Calculations on an ordered monolayer of the alcohol C4H10O (R-OH → RO* + H*, R = butyl, H* on a surface anion) on bare Cu2O(111) with r2SCAN+rVV10 on rev-vdW-DF2 geometries (remark: this kind of calculation missed its lab check; a non-stoichiometric surface may be more stable; at one density or more, not every molecule is bonded to the surface; at one density or more, protons moved, so the layer isn't quite the equation's product; at one density or more, includes a rearrangement of the surface) yield a packing density with the lowest energy per molecule (out of 3.23 and 4.84) of 3.23 molecules/nm².

Calculations on an ordered monolayer of the amine C4H11N (R-NH2 → RNH2*, R = butyl) on bare Cu(100) with r2SCAN+rVV10 on rev-vdW-DF2 geometries (remark: this kind of calculation missed its lab check; at one density or more, not every molecule is bonded to the surface) yield a packing density with the lowest energy per molecule (out of 3.94, 4.51 and 5.26) of 3.94 molecules/nm².

Calculations on an ordered monolayer of the alcohol C12H26O (R-OH → RO* + H*, R = dodecyl, H* on a surface anion) on bare monoclinic WO₃(001) substrate with optB88-vdW on rev-vdW-DF2 geometries (remark: this kind of calculation missed its lab check; at one density or more, protons moved, so the layer isn't quite the equation's product) yield a packing density with the lowest energy per molecule (out of 1.84 and 3.69) of 3.69 molecules/nm².

With optB88-vdW on rev-vdW-DF2 geometries, we obtain for an ordered monolayer of the phosphonic acid C12H27O3P (R-PO(OH)2 → RPO3H* + ½ H2, R = dodecyl) on bare (110)-oriented molybdenum surface (remark: this kind of calculation missed its lab check) a packing density with the lowest energy per molecule (out of 3.58, 4.09 and 4.77) of 4.77 molecules/nm².

Calculations on an ordered monolayer of the thiol C2H6S (R-SH → RS* + ½ H2, R = ethyl) on bare (110)-oriented tungsten surface with rev-vdW-DF2 (remark: this kind of calculation missed its lab check) yield a packing density with the lowest energy per molecule (out of 3.54, 4.04 and 4.72) of 3.54 molecules/nm².

Calculations on an ordered monolayer of the phosphonic acid C4H11O3P (R-PO(OH)2 → RPO3H* + ½ H2, R = butyl) on bare Ru(0001) with optB88-vdW on rev-vdW-DF2 geometries (remark: this kind of calculation missed its lab check) yield a packing density with the lowest energy per molecule (out of 3.17, 3.97 and 4.54) of 4.54 molecules/nm².

With BEEF-vdW on rev-vdW-DF2 geometries, we obtain for an ordered monolayer of the carboxylic acid C12H24O3 (R-COOH → RCOO* + H*, R = 11-hydroxyundecyl, H* on a surface anion) on bare monoclinic HfO₂(1̄11) substrate (remark: this kind of calculation missed its lab check) a packing density with the lowest energy per molecule (out of 2.29 and 4.58) of 2.29 molecules/nm².

Calculations on an ordered monolayer of the carboxylic acid C7H6O2 (R-COOH → RCOO* + H*, R = phenyl, H* on a surface anion) on adsorbate-free anatase TiO₂(101) with r2SCAN+rVV10 on rev-vdW-DF2 geometries (remark: this kind of calculation missed its lab check; at one density or more, protons moved, so the layer isn't quite the equation's product) yield a packing density with the lowest energy per molecule (out of 2.58, 3.45 and 5.17) of 3.45 molecules/nm².

Calculations on an ordered monolayer of the aminosilane C14H16F17NSi (O-H* + R-SiMe2(NMe2) → O-SiMe2R* + HNMe2, R = 1H,1H,2H,2H-perfluorodecyl) on hydroxyl-terminated α-Al₂O₃(0001) (bridging OH, 15.3 nm⁻²) with r2SCAN+rVV10 on rev-vdW-DF2 geometries (remark: this kind of calculation missed its lab check) yield a packing density with the lowest energy per molecule (out of 2.04, 2.56 and 3.41) of 2.04 molecules/nm².

Calculations on an ordered monolayer of the thiol C10H5F17S (R-SH → RS* + ½ H2, R = 1H,1H,2H,2H-perfluorodecyl) on bare TiN(100) with optB88-vdW on rev-vdW-DF2 geometries (remark: this kind of calculation missed its lab check) yield a packing density with the lowest energy per molecule (out of 2.8, 3.2 and 3.74) of 3.20 molecules/nm².

Calculations on an ordered monolayer of the amine C18H39N (R-NH2 → RNH2*, R = octadecyl) on bare (0001)-oriented cobalt surface with rev-vdW-DF2 (remark: this kind of calculation missed its lab check) yield a packing density with the lowest energy per molecule (out of 3.81, 4.76 and 5.44) of 4.76 molecules/nm².

With r2SCAN+rVV10 on rev-vdW-DF2 geometries, we obtain for an ordered monolayer of the thiol C2H6S (R-SH → RS* + ½ H2, R = ethyl) on bare (111)-oriented nickel surface (remark: this kind of calculation missed its lab check) a packing density with the lowest energy per molecule (out of 3.85, 4.81 and 5.5) of 4.81 molecules/nm².